PNO$_{2}$F$_{6}$ [Cmmm, #65] (pressure: 1.5 GPa) was studied in rVV10, where its cell volume per atom equals 11 Å3/atom.
MgY$_{2}$O$_{4}$ [Imma, #74] was studied in hybrid DFT (HSE06) (remark: without LO-TO splitting), where its highest optical phonon frequency at Γ equals 666 cm⁻¹.
Within DFT (r2SCAN), Cd3HgF8 [Pm] is found to have a highest zone-center phonon frequency of the computed cell of 405.6 cm⁻¹ and a formation energy referenced to the Pnma phases of HgF$_{2}$ and CdF$_{2}$ of 1.534 meV atom⁻¹.
Within PET-OMat-S (machine-learned potential), PdInBi [P6$_{3}$mc, #186] is found to have a cell volume per atom of 25 Å3/atom.
InAl$_{3}$P$_{4}$ [P$\bar{4}$3m, #215] was studied in hybrid DFT (HSE06), where its computed lowest direct bandgap equals 2.428 eV.
TiMoAl [P6$_{3}$/mmc, #194] was studied in hybrid DFT (HSE06), where its DOS within ~0.2 eV of E$_{F}$ equals 0.383 states/eV per atom.
YNb3Al8 [R3m] was studied in r²SCAN+SOC, where its cell volume per atom equals 17 Å3/atom.
Within DFT (PBEsol), Sn$_{2}$GeSi [Pmm2, #25] (biaxially strained by +1.5% in the (001) plane) is found to have a DOS within ~0.2 eV of E$_{F}$ of 0.074 states/eV per atom, a strain energy of 3.412 meV atom⁻¹ and an average in-plane normal stress (+ tensile, − compressive) of 1.282 GPa.
Within SG4, ZnCd$_{3}$S$_{3}$Se [P3m1, #156] (pressure: 1 GPa) is found to have a computed lowest direct bandgap of 0.728 eV.
NaLi$_{5}$TePo$_{2}$ [Imm2, #44] was studied in DFT (PBEsol), where its m$_{e}$* equals 0.18 m0.
Within DFT (r2SCAN), KLi$_{2}$SbS$_{4}$ [I$\bar{4}$2m, #121] is found to have a m$_{e}$* of 0.71 m0.
Within DFT (r2SCAN), CdBe$_{2}$S$_{2}$Se [Imm2, #44] (uniaxial strain ∥ [100]: +1.6%, transverse dimensions constant) (remark: without LO-TO splitting) is found to have a highest optical phonon frequency at Γ of 552 cm⁻¹.